Calculated properties

With HSE06@PBE, we obtain for the (100) facet of orthorhombic ordered In0.5Ga0.5P (Pmn21) (4.0 Å slab) an ionization potential of 6.13 eV.